| Formula | Symmetry | Functional | Result | measured |
|---|---|---|---|---|
| orthorhombic CsCuMg2Te3 | Ama2, No. 40 | r²SCAN | ε_∞ 5.81 | - |
| orthorhombic TiO2 | Pmmn, No. 59 | r²SCAN | ε_∞ 5.44 | TiO2 (rutile, P42/mnm): electronic permittivity 7.37 (weighted mean over directions) |
| monoclinic Be(N3)Cl | P2/c, No. 13 | r²SCAN | ε_∞ 2.93 | - |
| orthorhombic TlCuThSe3 | Cmcm, No. 63 | r²SCAN | ε_∞ 7.75 | - |
| Li2SrSiO4 | P3121 | r²SCAN | ε_∞ 2.83; frequency of the softest optical mode at the Brillouin-zone center 96 cm-1; maximum zone-center phonon frequency with LO-TO splitting 977 cm-1; mean polar phonon frequency 239 cm-1 | - |
| monoclinic Y2AsO4(N3) | C2, No. 5 | r²SCAN | ε_∞ 3.58 | - |
| tetragonal Cs2PdCl4 | P4/mmm, No. 123 | r²SCAN | ε_∞ 2.61 | - |
| monoclinic LiSc(CN2)2 | C2/m, No. 12 | r²SCAN | ε_∞ 4.13; frequency of the softest optical mode at the Brillouin-zone center 161 cm-1; maximum zone-center phonon frequency with LO-TO splitting 2262 cm-1 | - |
| cubic K3AsSe3 | P2_13, No. 198 | r²SCAN | ε_∞ 3.85 | - |
| monoclinic Li2PdCl4 | C2/m, No. 12 | r²SCAN | ε_∞ 3.49; frequency of the softest optical mode at the Brillouin-zone center -134 cm-1; maximum zone-center phonon frequency with LO-TO splitting 373 cm-1 | - |
| orthorhombic ZnBe2Br6 | Pmm2, No. 25 | r²SCAN | ε_∞ 3.39 | - |
| monoclinic MoO3 | Cc, No. 9 | r²SCAN | ε_∞ 5.26; frequency of the softest optical mode at the Brillouin-zone center 66 cm-1; maximum zone-center phonon frequency with LO-TO splitting 1025 cm-1; mean polar phonon frequency 107 cm-1 | MoO3 (Pnma): electronic permittivity 5.31 |
| rhombohedral Li2Pb2Te3 | R-3m, No. 166 | r²SCAN | ε_∞ 11.70 | - |
| monoclinic SbAsO4 | P2_1/m, No. 11 | r²SCAN | ε_∞ 3.87 | - |
| Zn2Si2O3(PO4)2 | C2 | r²SCAN | ε_∞ 2.36; frequency of the softest optical mode at the Brillouin-zone center 27 cm-1; maximum zone-center phonon frequency with LO-TO splitting 1248 cm-1 | - |
| zircon-type NbBO4 | - | r²SCAN | ε_∞ 5.47; frequency of the softest optical mode at the Brillouin-zone center 150 cm-1; maximum zone-center phonon frequency with LO-TO splitting 1143 cm-1 | - |
| tetragonal NaAsF6 | I4/m, No. 87 | r²SCAN | ε_∞ 1.73; frequency of the softest optical mode at the Brillouin-zone center 15 cm-1; maximum zone-center phonon frequency with LO-TO splitting 734 cm-1 | - |
| 2H-MoSe2 | P6_3/mmc, No. 194 | r²SCAN | ε_∞ 12.90 | electronic permittivity 17.1 (2H, in the basal plane, infrared reflectivity) |
| rhombohedral AgBiS2 | R-3m, No. 166 | r²SCAN | ε_∞ 14.64; frequency of the softest optical mode at the Brillouin-zone center 61 cm-1; maximum zone-center phonon frequency with LO-TO splitting 253 cm-1; mean polar phonon frequency 83 cm-1 | - |
| Rb2W2O7 | P21/c | r²SCAN | ε_∞ 3.74; frequency of the softest optical mode at the Brillouin-zone center 31 cm-1; maximum zone-center phonon frequency with LO-TO splitting 921 cm-1 | - |
| orthorhombic TaO(PO4) | Imm2, No. 44 | r²SCAN | ε_∞ 3.90; frequency of the softest optical mode at the Brillouin-zone center 42 cm-1; maximum zone-center phonon frequency with LO-TO splitting 1227 cm-1; mean polar phonon frequency 233 cm-1 | - |
| trigonal Na3Sc(BO3)2 | P-3, No. 147 | r²SCAN | ε_∞ 2.76; lowest optic-mode frequency ω_opt,min 105 cm-1; maximum zone-center phonon frequency with LO-TO splitting 1390 cm-1; 1/ε_∞ − 1/ε_0 0.250 | - |
| tetragonal SrPbS2 | P4/mmm, No. 123 | r²SCAN | ε_∞ 8.64; frequency of the softest optical mode at the Brillouin-zone center 13 cm-1; maximum zone-center phonon frequency with LO-TO splitting 258 cm-1; mean polar phonon frequency 15 cm-1 | - |
| tetragonal InTiNbO6 | P4_2, No. 77 | r²SCAN | ε_∞ 5.44; frequency of the softest optical mode at the Brillouin-zone center 69 cm-1; maximum zone-center phonon frequency with LO-TO splitting 827 cm-1; mean polar phonon frequency 208 cm-1 | - |